DFT results

Mg3O5Zn2 [I4/mmm, no. 139] by r2SCAN -> volume 9 Å³/atom
SnGe5 [P3m1], at 4.5 GPa by r2SCAN -> change in volume -5.994 %
MgHg5S3Se3 [P3m1] by PBEsol -> volume 27 Å³/atom
B2Ru2Tb [I4/mmm, no. 139] by HSEsol -> net magnetic moment 1.2 μB/atom
O4PtSrZn [P2/m, no. 10] by r²SCAN+D3(BJ) -> formation energy -1.7 eV/atom
CeMgSn [I4/mmm, no. 139], +1% equibiaxial strain in (100) by HSE06 -> net magnetic moment 0.4 μB/atom
S2TeZn3 [I212121, no. 24], +3% equibiaxial strain in (001) by r2SCAN -> calculated band gap 1.2 eV
BrMgO6Tl [P312, no. 149] by HSE06 (remark: doubtful) -> calculated band gap 1.2 eV
Cl3H3S3TiZr2 [Cm, no. 8] by LDA -> calculated band gap 1.4 eV
Al4BaO9Sr2 [R-3m, no. 166] by HLE17 -> mean electron effective mass 0.54 m_e
Ba4OP2 [Cmce, no. 64] by HSE06 -> volume 32 Å³/atom
AsCTi2 [R3m, no. 160] by TPSS -> volume 13 Å³/atom
CrO4Sn [Cmmm, no. 65] by HSE06 -> net magnetic moment 0.3 μB/atom
NiSiZr [C2/m, no. 12] by PBEsol -> formation energy -0.9 eV/atom
HfZrMoCo [P4mm], on the lattice of HfZrMoRh by r2SCAN -> mean distance to the nearest neighbour 2.838 Å, mean distance from the Co site to its 8 nearest neighbours 2.834 Å
Al2BrI [C2/m, no. 12], lattice fixed to that of Ga2IBr by r²SCAN+D3(BJ) (remark: without LO-TO splitting) -> highest zone-center phonon frequency 539 cm-1
MgCd4O5 [I4/m] by HSE06 -> calculated smallest direct gap 2.615 eV
InMgZr2 [Pmmm, no. 47] by HSE06 -> formation energy -0.2 eV/atom
AgF3Na2 [Immm, no. 71] by r2SCAN -> volume 13 Å³/atom
Au2V3 [I4/mmm, no. 139] by HSE06 -> formation energy -0.1 eV/atom
CoIn2Ir3Zr2 [C222, no. 21] by r²SCAN+rVV10 -> density of states within about 0.2 eV of the Fermi level 0.278 states/eV per atom
wurtzite magnesium telluride by PBEsol -> highest zone-centre vibration of the computed cell 261.1 cm⁻¹
CCaMnO6Si [R3, no. 146] by PBEsol -> volume 12 Å³/atom
Ag3Cu [Pm-3m, no. 221] by r2SCAN -> electron-phonon coupling constant λ 0.170, electrons' mean free path at 300 K 35.69 nm